{"formula": "reaction Ir(cod)(Cp)* → Ir(Cp)* + cod* on Ir(211) precovered with 7.7 O per nm²", "case": "1.82 nm² cell, cod: 1,5-cyclooctadiene", "xc": "r2SCAN+rVV10//rev-vdW-DF2", "remark": "the same calculation in rev-vdW-DF2 missed its lab check on clean surfaces' barriers", "activation barrier relative to the adsorbed reactant [eV]": 1.64}
{"formula": "the reaction Si2H6* + F* → SiH3SiH2* + HF* on Si-terminated IrSi(011) (axes b < a < c) precovered with 5.1 F per nm²", "case": "1.57 nm² cell", "xc": "RPBE//rev-vdW-DF2", "remark": "an adsorbed state may be short-lived; it may split as it lands; the surface itself rearranges; the layer rearranges into a higher form than its reference, and a lower one may exist; the barrier may be too high, as the path starts above the reactants' lowest state; the saddle has no imaginary mode on a rigid slab; DFT didn't follow the whole path", "ΔE‡ from the separately adsorbed reactants [eV]": 0.96}